Calculations on WSe2 with Nb impurities at 10^20.6 cm⁻³, grown at 1100 °C under conditions corresponding to 0.65 on a scale from anion-poor (0) to anion-rich (1) with VASP (PBEsol with hybrid band edges) yield a common logarithm of the number of holes per cubic centimeter of 20.60, a log10 concentration at the solubility limit (at./cm³) of 20.86 and a supersaturation of the dopant of -0.171 eV.